Calculated properties

formula, symmetry, case, functional, computed minimum direct band gap [eV]
SrGaSiH, No. 156, (10-10) in-plane biaxial strain of -1.2%, WC, 1.111
PbHfS3, No. 161, -, B1WC, 2.232